Simulation summary

| crystal | symmetry | method | shear modulus [GPa] | Young's modulus [GPa] |
|---|---|---|---|---|
| La2ScZrSnSiN | C2/m | r2SCAN | 53 | 130 |